Computed values

compound  space group  case  theory  remark  result
tetragonal Mg2MnFeO6 (magnesium manganese iron oxide)  P4/mmm  -  PET-OMat-S (machine-learned potential)  -  c44 60.71 GPa
trigonal ordered HgSe0.5Te0.5  P3m1  constrained to the Cd2SeTe lattice  PBE0  doubtful: the k-mesh, or the interpolation on it, may be too coarse  theoretical Eg^dir 0.619 eV